Simulation summary

Formula	Space group	Case	Method	Cu-Ge bond length (6 nearest Ge atoms) [angstrom]
diamond-cubic Ge	Fd-3m	interstitial Cu, charge +1	r²SCAN	2.46